Task: estimate the DFT-PBE result for SbAl2PAs2 in #44.
Answer: formation energy from the elements -0.15 eV/atom

Q: What does DFT-PBEsol give for delta-AuSn?
A: The formation energy from the elements is -0.21 eV/atom.
As measured, it has a formation enthalpy of -30.5 kJ/mol (hexagonal, 298 K).

Q: What does SevenNet-l3i5 (machine-learned potential) give for Li8HfO6 in #148?
A: The formation energy from the elements is -2.23 eV/atom.

Q: What does DFT-PBEsol give for YScBN3 in #44?
A: The formation energy from the elements is -0.94 eV/atom.

Task: estimate the r²SCAN+rVV10 result for Pb2Sn2TeSSe2 in #123.
Answer: formation energy from the elements -0.49 eV/atom

Q: What does DFT-PBE give for Sn4Ge3 in #12?
A: The formation energy from the elements is 0.19 eV/atom.

Task: estimate the DFT-PBEsol result for MgCdB4H16 in #35.
Answer: formation energy from the elements -0.10 eV/atom

Task: estimate the DFT-r2SCAN result for PbSi5C6 in #156.
Answer: formation energy from the elements 0.09 eV/atom

Task: estimate the SevenNet-0 (machine-learned potential) result for Mn3Co2Al3 in #187.
Answer: formation energy from the elements -0.24 eV/atom

Task: estimate the revPBE result for Nb2TaRe in P2/m (remark: doubtful: it includes the strain energy of another functional's geometry).
Answer: formation energy from the elements -0.15 eV/atom

Q: What does PET-MAD-S 1.6 (machine-learned potential) give for Zn2STe in P3m1 (P3m1 order with 12% unlike pairs)?
A: The formation energy from the elements is -0.73 eV/atom.

Task: estimate the SevenNet-0 (machine-learned potential) result for Pt3Cu5 in P2/m.
Answer: formation energy from the elements -0.16 eV/atom